Crystal, Symmetry, Functional, Reflectance (λ = 450 nm) [%], Reflectance (λ = 550 nm) [%], Reflectance (λ = 633 nm) [%], Reflectance (λ = 650 nm) [%]
BaMg8Al4, "I4/mmm, #139", r2SCAN meta-GGA, 77, 77, 77, 77